DFT results

Formula	Symmetry	Method	Result
SrZnO2	Pnma	r2SCAN	density 5.59 g/cc; E_hull (compound itself excluded from the hull) -13 meV/atom; cohesive energy per atom 4.56 eV/atom
trigonal CN2V6	#149	r2SCAN+rVV10	density 6.13 g/cc; E_hull (compound itself excluded from the hull) -5 meV/atom; cohesive energy per atom 6.18 eV/atom; density of states at the Fermi level 0.46 per eV per atom
orthorhombic Te8Zr9	#44	r2SCAN	density 7.36 g/cc; E_hull (compound itself excluded from the hull) 62 meV/atom; cohesive energy per atom 5.02 eV/atom; density of states at the Fermi level 0.17 per eV per atom
trigonal B4MgMoNb2	#156	r2SCAN	density 6.21 g/cc; cohesive energy per atom 6.14 eV/atom; density of states at the Fermi level 0.333 per eV per atom